Simulation summary

1. aqueous [Zr(C6H5O)(OH)(H2O)6]²⁺, dodecahedral, singlet, ligand bound by 1 phenolic O; ligand, in any protonation state: phenolate: B3LYP-D4/C-PCM with 12 explicit outer waters mean bond length from Zr to the ligand's phenolic O 2.043 Å, mean bond length from Zr to hydroxide 2.059 Å, mean bond length from Zr to water 2.308 Å, number of hydrogen bonds donated to the outer waters 11, number of hydrogen bonds accepted from the outer waters 3